Task: estimate the r2SCAN+rVV10 result for C14H18Cl4 (P21/c).
Answer: formation energy -0.17 eV per atom

Task: estimate the DFT (r2SCAN) result for RbKRhF6 (P3m1).
Answer: formation energy -2.46 eV per atom

Task: estimate the r2SCAN+rVV10 result for Br2 Ge1 La2 (#164).
Answer: formation energy -1.74 eV per atom

Q: What does DFT (r2SCAN) give for As2 Ni5 Sn1 (#71)?
A: The formation energy is -0.22 eV per atom.

Task: estimate the DFT (r2SCAN) result for Rh1 Sr1 Zn2 (#166).
Answer: formation energy -0.40 eV per atom

Q: What does r2SCAN+U give for Cl6 Cs1 Pb1 Pu1 (#5)?
A: The formation energy is -2.06 eV per atom.

Q: What does DFT (r2SCAN) give for Pd2 Pt1 Sb1 (#123)?
A: The formation energy is -0.29 eV per atom.

Q: What does DFT (r2SCAN) give for Fe1 Mn1 P2 Zr1 (#119)?
A: The formation energy is -0.77 eV per atom.

Task: estimate the DFT (r2SCAN) result for Mg4 Sn4 Sr3 (#71).
Answer: formation energy -0.60 eV per atom

Q: What does DFT (r2SCAN) give for TaNbMo6 (P4/mmm)?
A: The formation energy is -0.11 eV per atom.

Q: What does DFT (r2SCAN) give for strontium vanadate chlorapatite (Sr5V3O12Cl)?
A: The formation energy is -3.14 eV per atom.

Q: What does DFT (r2SCAN) give for CeNi4B (P6/mmm)?
A: The formation energy is -0.42 eV per atom.

Task: estimate the DFT (r2SCAN) result for Co2 Ni1 V1 (#166).
Answer: formation energy -0.11 eV per atom

Task: estimate the r2SCAN+U result for Cd2 Cs3 Cu1 F9 (#12).
Answer: formation energy -2.61 eV per atom

Q: What does DFT (r2SCAN) give for Hf1 In6 Mg5 (#71)?
A: The formation energy is -0.14 eV per atom.

Task: estimate the r2SCAN+rVV10 result for Br1 Cl1 N2 Ti2 (#25).
Answer: formation energy -1.76 eV per atom

Task: estimate the DFT (r2SCAN) result for Nb1 O6 Pb1 Ta1 (#163).
Answer: formation energy -2.66 eV per atom

Task: estimate the DFT (r2SCAN) result for Cu1 Ir4 La2 Si3 (#115).
Answer: formation energy -0.95 eV per atom

Q: What does DFT (r2SCAN) give for Cr1 Fr3 H6 (#225)?
A: The formation energy is -0.23 eV per atom.

Q: What does r2SCAN+rVV10 give for In1 Se3 Y4 (#65)?
A: The formation energy is -1.67 eV per atom.

Task: estimate the DFT (r2SCAN) result for Ga3 La2 Si1 (#25).
Answer: formation energy -0.83 eV per atom

Q: What does DFT (r2SCAN) give for Ba3 O6 Rh1 Sm1 (#167)?
A: The formation energy is -2.72 eV per atom.

Q: What does r2SCAN+rVV10 give for AsN (arsenic nitride) (#8)?
A: The formation energy is 0.00 eV per atom.

Q: What does DFT (r2SCAN) give for Fe1 Ni2 W1 (#139)?
A: The formation energy is 0.07 eV per atom.

Q: What does DFT (r2SCAN) give for MnNi5 (Cmmm)?
A: The formation energy is -0.13 eV per atom.

Task: estimate the DFT (r2SCAN) result for Rh2TaSi (Cmcm).
Answer: formation energy -0.77 eV per atom

Task: estimate the DFT (r2SCAN) result for Nd3 O6 Sc1 (#148).
Answer: formation energy -3.68 eV per atom

Q: What does DFT (r2SCAN) give for Ag5InSn (P4/mmm)?
A: The formation energy is 0.06 eV per atom.

Task: estimate the DFT (r2SCAN) result for In1 P1 S4 (#82).
Answer: formation energy -0.49 eV per atom

Q: What does DFT (r2SCAN) give for Fe4 Ta1 Ti1 (#164)?
A: The formation energy is -0.14 eV per atom.

Q: What does DFT (r2SCAN) give for Ba1 Ga3 Ru1 (#221)?
A: The formation energy is -0.53 eV per atom.

Task: estimate the r2SCAN+U+rVV10 result for I6 Mn1 Sn1 Tl2 (#146).
Answer: formation energy -0.65 eV per atom